Computed values

With MACE-MPA-0 (machine-learned potential), we obtain for ZrTiV4Si12 [P2] (+0.75% shear strain between [100] and [010]) a ΔE vs. the undeformed cell of 0.279 meV per atom and a stress in shear of 0.888 GPa.
Calculations on tetragonal MgRhGe3 [No. 107] with DFT (PBEsol) yield a density ρ of 6.342 g cm⁻³, a nearest-neighbor distance averaged over all atoms of 2.560 Å, an a-axis lattice constant of 3.995 Å, a lattice constant c of 11.32 Å and a ⟨d⟩ from the Mg site to its 17 NNs of 3.324 Å.
With Tersoff (force field), we obtain for SiO2 [P1] (+2% biaxial strain in the (001) plane) a ΔE vs. the undeformed cell of 4.117 meV per atom and a half-trace of the in-plane stress tensor (compression negative) of 1.303 GPa.
Experiment gives unstrained LaN (cubic, Fm-3m) a density of 6.9 g/cm³ (theoretical). Calculations on rock salt LaN (+2% biaxial strain in the (001) plane) with DFT (PBEsol) yield a density ρ of 6.838 g cm⁻³, a nearest-neighbor distance averaged over all atoms of 2.589 Å, a shortest bond length from La to its first coordination sphere of 2.589 Å, a distance from La to its farthest first-shell neighbor of 2.678 Å and an out-of-plane strain normal to (001) of -1.407 %.
With PET-OMat-S (machine-learned potential), we obtain for monoclinic Ge2BiSb3Te8 [No. 8] a wavenumber of the lowest-lying optical phonon at the Brillouin zone centre (negative if imaginary) of 13.81 cm-1.
With DFT (PBEsol), we obtain for orthorhombic RuNbO4 [No. 65] an E_form of -1.92 eV atom⁻¹.
Calculations on L12 Pd3Pt [No. 221] with revPBE yield a density of states N(E) averaged over approximately EF ± 0.2 eV of 2.022 states/eV per atom, a ⟨vF⟩ of 2.531 10⁵ m/s, a Hill-averaged shear modulus GH of 50.31 GPa, an E_VRH of 138.0 GPa, an elastic stiffness constant C11 of 216.3 GPa and an elastic stiffness constant C12 of 159.6 GPa.
With DFT (PBEsol), we obtain for a 2D sheet of Sb2S3 an in-plane ⟨Y2D⟩ of 73.90 N/m.